First-principles data

Ir(111) (clean surface), surface Ir atom (bonded to 9 Ir, and to O of the adsorbate; 0.1 Å above the adsorbate-free surface's top heavy atom) beside intact adsorbed acetone, surface coverage 0.98 nm⁻²
functional: RPBE ΔSCF on r2SCAN+rVV10 geometries
Ir 4f7/2 core-level binding energy (CLBE, Fermi-level reference, aligned to one measured peak): 60.69 eV
ΔBE(Ir 4f7/2) vs. the substrate peak: -0.12 eV